Computed values

| Crystal | Space group | System | Method | Transition level ε(0/-) measured from the VBM [eV] | Transition level ε(0/-) measured down from the CBM [eV] |
|---|---|---|---|---|---|
| triclinic Au(SeO$_{3}$)Cl | P$\bar{1}$, triclinic | Co at the Au position (Co$_\text{Au}$), site 2i at 0.0 0.58 0.19 | HSE06 | 1.97 | 0.79 |